Computed values

MS-PBEl gives Fe3GaTl2 (P4/mmm, no. 123) a largest spin moment on one atom of 2.561 μB. hybrid DFT (HSE06) predicts that Ag3CoCu6Al2 (Cm) has a formation energy of -0.05 eV per atom. DFT (r2SCAN) predicts that Y5NiSe4 (I4/m, no. 87) has a volume of 23.9 Å³ per atom. r²SCAN+rVV10 gives In3GaN3Sb (P3m1, no. 156) (uniaxial strain ∥ [0001]: +0.5%) a density of states within about 0.2 eV of the Fermi level of 0.175 states/eV per atom, an energy relative to the unstrained cell of 0.047 meV/atom and a uniaxial stress, positive in tension of 0.373 GPa. DFT (r2SCAN) predicts that K2PdF3Cl (Amm2, no. 38) (remark: without LO-TO splitting) has a highest zone-center phonon of 516 cm⁻¹. hybrid DFT (HSE06) gives Al5As3Se3 (Pmm2, no. 25) (under 2 GPa) a volume of 23.2 Å³ per atom. DFT (PBEsol) predicts that Nb5MnAu4 (P4/mmm, no. 123) has a bulk modulus of 200 GPa. DFT (PBEsol) gives Fe5RhPt2 (I4/mmm, no. 139) a density of states within about 0.2 eV of the Fermi level of 1.126 states/eV per atom, a spin polarisation near the Fermi level of -25.99 % and a largest spin moment on one atom of 2.809 μB. hybrid DFT (HSE06) predicts that Sr2Ca2Sb2S (I4/mmm, no. 139) (applied [001]–[110] shear of +4.5%) has a calculated smallest direct gap of 1.704 eV, a hole mass (harmonic mean over directions) of 0.344 m_e, an energy relative to the unstrained cell of 4.095 meV/atom and a shear stress of 0.882 GPa. PBEsol+SOC predicts that kotulskite (PdTe) (P63/mmc) (+1.5% shear strain between [1-100] and [0001]) has a density of states within about 0.2 eV of the Fermi level of 0.500 states/eV per atom and a mean Fermi velocity of 5.573 10⁵ m/s. r²SCAN+rVV10 predicts that C9H5N (P-1, no. 2) (remark: doubtful) has an electron effective mass of 2.06 electron masses. DFT (r2SCAN) predicts that Sr2HfAsO6 (P21/c) has a volume of 12.9 Å³ per atom.